Calculated properties

Hf3C2N (I4/mmm) by DFT (r2SCAN) → shear modulus 206 GPa, Young's modulus 489 GPa
Co$_{20}$Ga$_{3}$B$_{6}$ (Fm$\bar{3}$m, #225) by DFT (r2SCAN) → shear modulus 82 GPa, Young's modulus 218 GPa
Nb4NiP (P4/mcc) by r²SCAN+rVV10 → shear modulus 108 GPa, Young's modulus 277 GPa
Ag2CdGeSe4 (I-4) by DFT (r2SCAN) → shear modulus 13 GPa, Young's modulus 35 GPa
NaCa$_{2}$Ga$_{2}$N$_{2}$H (I4/mmm, #139) by DFT (r2SCAN) → shear modulus 47 GPa, Young's modulus 114 GPa
Y$_{3}$InC$_{2}$ (Pmmn, #59) by DFT (r2SCAN) → shear modulus 30 GPa, Young's modulus 78 GPa
Ag$_{2}$ZnSiO$_{4}$ (Pc, #7) by DFT (r2SCAN) → shear modulus 18 GPa, Young's modulus 52 GPa
CaCo$_{2}$Sb$_{2}$O$_{8}$ (Cmc2$_{1}$, #36) by r²SCAN+U → shear modulus 50 GPa, Young's modulus 131 GPa
cubic BaTiO$_{3}$ (Pm$\bar{3}$m, #221) by r²SCAN+rVV10 → shear modulus 122 GPa, Young's modulus 301 GPa [experimental value: Young's modulus = 120 GPa (cubic, ceramic, above Tc); BaTiO3 (tetragonal, P4mm): shear modulus = 67 GPa (293 K, polycrystal average from single-crystal data)]
ZrTiNb$_{2}$O$_{6}$N$_{2}$ (P$\bar{1}$, #2) by DFT (r2SCAN) → shear modulus 90 GPa, Young's modulus 235 GPa
TaMo (Cmmm) by DFT (r2SCAN) → shear modulus 94 GPa, Young's modulus 249 GPa
Fe$_{3}$GaGeTe$_{3}$ (R3m, #160) by DFT (r2SCAN) → shear modulus 15 GPa, Young's modulus 39 GPa
LiVO$_{3}$ (P2$_{1}$/c, #14) by DFT (r2SCAN) → shear modulus 24 GPa, Young's modulus 62 GPa
MnB$_{4}$ (P2$_{1}$/c, #14) by DFT (LDA) → shear modulus 259 GPa, Young's modulus 605 GPa
LiFe2AlRh2O8 (P43212) by r²SCAN+U → shear modulus 72 GPa, Young's modulus 192 GPa
PdSiS (P2$_{1}$3, #198) by r²SCAN+rVV10 → shear modulus 71 GPa, Young's modulus 181 GPa